gaseous TiF2 by PBE0-D3(BJ) => interatomic distance between the central titanium atom and the fluorine atom of the ligand 1.790 Å, IAO atomic charge at the Ti center 1.12 e, QTAIM charge on the central Ti 1.47 e
gaseous TiF(NH3)⁻, triplet, anion of: amminefluorotitanium by ωB97X-D3(BJ) => titanium–fluorine distance 1.885 Å, titanium–nitrogen distance 2.246 Å, fluorine–titanium–nitrogen angle 180 degrees
post-reaction complex for the gas-phase ligand metathesis GaF3 + TiCl4 → GaClF2 + TiCl3F, singlet by ωB97X-D3(BJ) => d(Ti–F) for the bond formed by the reaction 1.73 Å, Ti-F MBO (bond formed on reaction) 1.08
gaseous TiF4(NMe3), name: tetrafluoro(trimethylamine)titanium by ωB97X-D3(BJ) => distance between the central Ti atom and a coordinating F atom 1.773 Å, titanium–nitrogen distance 2.304 Å, min ∠F-Ti-F 98 degrees, largest fluorine–titanium–fluorine bond angle 118 degrees, smallest F–Ti–N bond angle 82 degrees, maximum bond angle θ(F-Ti-N) 180 degrees